Simulation summary

Formula  Method  Work of interfacial separation [J m-2]  Shortest nearest-neighbor distance across the interface [Å]  Interface dipole [eV]
Bi2TeO6 (010)/SnO (001)  r2SCAN+rVV10  1.15  2.03  2.28